Simulation summary

[r2SCAN+U+rVV10] Cl6 Cr1 Tl1 Zn1 (P312, trigonal): nearest neighbours (Cr–Cl) = 2.36 Å, nearest neighbours (Zn–Cl) = 2.45 Å, nearest neighbours (Tl–Cl) = 3.14 Å
[r²SCAN] Cu6 Mg6 Y1 (Immm, orthorhombic): permittivity at 633 nm (ε1) = -14, permittivity at 633 nm (ε2) = 8.6